Crystal, Space group, Theory, Result
Ba₂GeOZn, "P2₁/m, #11", HSE06 hybrid DFT, theoretical least direct gap 0.67 eV; theoretical band gap with spin-orbit coupling 0.61 eV
C12H8MnN2O4, C2/c, HSE06 hybrid DFT, theoretical least direct gap 3.24 eV
AsCr₂K₂Se₆, "C2/m, #12", HSE06 hybrid DFT, theoretical least direct gap 1.02 eV
Au₂CaF₁₂, "P-4m2, #115", GW (G0W0@r²SCAN), theoretical least direct gap 5.59 eV; quasiparticle weight at valence top 0.74; quasiparticle weight at conduction bottom 0.78; theoretical band gap with spin-orbit coupling 5.50 eV; theoretical least direct gap with spin-orbit coupling 5.59 eV
C₁₀H₈I₂N₂Zn, "C2/c, #15", r²SCAN+rVV10, theoretical least direct gap 2.66 eV; theoretical band gap with spin-orbit coupling 2.42 eV
CsCu2H3, Cmcm, HSE06 hybrid DFT, theoretical least direct gap 2.64 eV; theoretical band gap with spin-orbit coupling 2.63 eV
CsAg2TaTe4, Ama2, r²SCAN+rVV10, theoretical least direct gap 1.51 eV; theoretical band gap with spin-orbit coupling 1.38 eV
Se₄Ti₂V, "C2/m, #12", HSE06 hybrid DFT, theoretical least direct gap 1.15 eV
Tl2Zn3RhF12, C2/m, HSE06 hybrid DFT, theoretical least direct gap 1.70 eV
AlCdO₄Rh, "P4₁22, #91", HSE06 hybrid DFT, theoretical least direct gap 3.48 eV; theoretical band gap with spin-orbit coupling 3.40 eV
HfInIrNi, "F-43m, #216", HSE06 hybrid DFT, theoretical least direct gap 0.92 eV
NaCuPO4, P21/c, r²SCAN+U, theoretical least direct gap 2.14 eV
KIn2CrCl6, P21/c, HSE06 hybrid DFT, theoretical least direct gap 2.43 eV
IOPa, "R-3m, #166", HSE06 hybrid DFT, theoretical least direct gap 0.80 eV
Pb₃RaSe₄, "Cmmm, #65", HSE06 hybrid DFT, theoretical least direct gap 1.30 eV; theoretical band gap with spin-orbit coupling 0.55 eV; theoretical least direct gap with spin-orbit coupling 0.55 eV
Rb2YCu3F12, C2, HSE06 hybrid DFT, theoretical least direct gap 1.73 eV